Computed values

C16 NiZr2
functional: PBEsol
magnetic moment per atom: 0.00 μB/atom

europium(II,III) sulfide [No. 220]
functional: PBE
magnetic moment per atom: 2.71 μB/atom